Calculated properties

Q: What does r2SCAN+rVV10 give for a single Ir adatom at an Ru-substituted A-type step of Ir(111), with every second edge atom replaced by Ru (remark: this method missed its lab check on metal adatoms; the slab's magnetism may be an artefact; the added element's arrangement is assumed)?
A: The adsorption energy at the step's foot, from the free atom (negative if bound) is -7.136 eV.